Simulation summary

Q: What does rev-vdW-DF2 give for orthorhombic Ni2Si(001) surface (space group Pnma) (outer planes as cut: Si/Ni/Ni/Si at depths of 0.0/0.4/1.2/1.6 Å, axes: 5.0 × 3.7 × 7.0 Å) (remark: not checked against measurements)?
A: The surface energy (at mid-range chemical potentials) is 2.16 J/m², the surface energy (Si-poor limit) is 2.34 J/m² and the surface energy (Si-rich limit) is 1.97 J/m².